Computed values

## MnIr₃ (space group P2/m, no. 10)
LDA results
density of states within about 0.4 eV of the Fermi energy: 1.108 states/eV per atom
max. atomic spin moment ms: 2.697 μB

## La₂CuZnN (space group P4/mmm, no. 123)
AM05 results
density of states within about 0.4 eV of the Fermi energy: 0.620 states/eV per atom

## NbTe₃Se₈ (space group C2/m, no. 12)
rVV10 results
density of states within about 0.4 eV of the Fermi energy: 0.419 states/eV per atom
Hill shear modulus: 17.06 GPa
Young's modulus E in the Hill approximation: 44.01 GPa
highest phonon frequency at q = 0 for the cell used in the calculation: 201.8 1/cm
Poisson's ratio νH in the Hill approximation: 0.290
longitudinal sound speed in the polycrystalline material: 3.215 km s⁻¹

## CuAl2-type FeZr₂
GGA-PBEsol results
density of states within about 0.4 eV of the Fermi energy: 1.093 states/eV per atom
highest phonon frequency at q = 0 for the cell used in the calculation: 254.5 1/cm

## IrRhPt4Al4 (space group C2/m)
TM results
density of states within about 0.4 eV of the Fermi energy: 0.235 states/eV per atom

## ScPdAg (space group Fmm2)
r²SCAN results
density of states within about 0.4 eV of the Fermi energy: 0.514 states/eV per atom
highest phonon frequency at q = 0 for the cell used in the calculation: 240.4 1/cm

## CoPt₄Cd (space group P4/mmm, no. 123)
r²SCAN results
density of states within about 0.4 eV of the Fermi energy: 0.674 states/eV per atom
degree of spin polarisation around EF: -30.63 %
highest phonon frequency at q = 0 for the cell used in the calculation: 245.9 1/cm
max. atomic spin moment ms: 2.251 μB

## TaNbPd2 (space group P4/mmm)
HSE results
density of states within about 0.4 eV of the Fermi energy: 0.566 states/eV per atom
highest phonon frequency at q = 0 for the cell used in the calculation: 230.4 1/cm
E_mix (ref. NbPd and TaPd, both P4/mmm): -5.762 meV per atom

## BaSrPt₂Ni₂ (space group Imm2, no. 44)
vdW-DF2 results
density of states within about 0.4 eV of the Fermi energy: 0.767 states/eV per atom
E_mix (ref. SrPtNi and BaPtNi, both Imma): 15.51 meV per atom

## Ti₆TaSiC₄ (space group P6̄m2, no. 187)
vdW-DF2 results
density of states within about 0.4 eV of the Fermi energy: 0.513 states/eV per atom

## YSc₂C₂ (space group P3̄m1, no. 164)
optPBE-vdW results
density of states within about 0.4 eV of the Fermi energy: 0.505 states/eV per atom

## Sc2Pb (space group P63/mmc)
HSE results
density of states within about 0.4 eV of the Fermi energy: 1.051 states/eV per atom

## MgZnZr₂Rh₂ (space group Imma, no. 74)
GGA-PBEsol results
density of states within about 0.4 eV of the Fermi energy: 0.611 states/eV per atom
Hill shear modulus: 57.74 GPa
Young's modulus E in the Hill approximation: 149.9 GPa
highest phonon frequency at q = 0 for the cell used in the calculation: 327.3 1/cm
E_mix (ref. MgZrRh and ZnZrRh, both P4/nmm): 4.808 meV per atom
Poisson's ratio νH in the Hill approximation: 0.298

## TiNi2Al (space group I4/mmm)
HSE results
density of states within about 0.4 eV of the Fermi energy: 0.554 states/eV per atom

## In₂NSb (space group P3m1, no. 156), on the lattice of In2NAs
r2SCAN+SOC results
density of states within about 0.4 eV of the Fermi energy: 0.237 states/eV per atom

## ZrAgZnIn (space group Cmm2, no. 35)
GGA-PBEsol results
density of states within about 0.4 eV of the Fermi energy: 0.462 states/eV per atom
highest phonon frequency at q = 0 for the cell used in the calculation: 203.9 1/cm